We ran HSE06 on the (11-20) facet of SrNiTeO6 (space group P312) (7.5 Å thick) (remark: doubtful: the cells may be in different spin or electronic states, so their differences needn't come from the stated change) and found that its surface formation energy is 1.38 J/m².
We ran HISS on the (100) facet of RbCuO2 (space group Cmcm) (12.1 Å thick) (remark: doubtful: it includes the strain energy of another functional's geometry) and found that its surface formation energy is 0.23 J/m².
We ran PBEsol on the (11-20) facet of Ba2NiZn (space group R3m) (8.7 Å thick) and found that its surface formation energy is 0.55 J/m².
When the (10-11) facet of Ta6Mo (space group R-3) (8.2 Å thick) is calculated with PET-OMAD-S (machine-learned potential), the surface formation energy is 2.90 J/m².